Calculated properties

| Compound | Space group | Theory | Result |
|---|---|---|---|
| Sc5HfAl4 intermetallic | P4/mmm, #123 | r2SCAN | Sc 3d orbital occupancy per atom 1.9; band center ε_3d − EF of occupied Sc states -1.65 eV; Hf 5d orbital occupancy per atom 3.1; band center ε_5d − EF of occupied Hf states -1.09 eV; Al 3p orbital occupancy per atom 2.4; band center ε_3p − EF of occupied Al states -2.58 eV |
| VRh2Cu | Pmmn | r2SCAN | V 3d orbital occupancy per atom 3.8; band center ε_3d − EF of occupied V states -2.62 eV; Rh 4d orbital occupancy per atom 8.3; band center ε_4d − EF of occupied Rh states -3.21 eV; Cu 3d orbital occupancy per atom 9.7; band center ε_3d − EF of occupied Cu states -3.03 eV |